Computed values

rhombohedral BaMnF6 [No. 166]; r2SCAN+U shifted to the HSE06 gap; absorption threshold for vertical transitions at α = 1 μm⁻¹ 5.62 eV; calculated blueshift of the absorption onset from the bandgap 0.33 eV; absorption threshold for vertical transitions at α = 10 μm⁻¹ 6.29 eV; coefficient of direct absorption for 589 nm light 0.00 per μm; ideal solar cell efficiency η (thickness L = 0.5 μm, direct absorption) 0.0 %
Rb2CdSnCl6 [R-3]; r2SCAN+rVV10 shifted to the HSE06 gap; ordinary refractive index at 589 nm 1.98; c-axis refractive index at 589 nm 1.94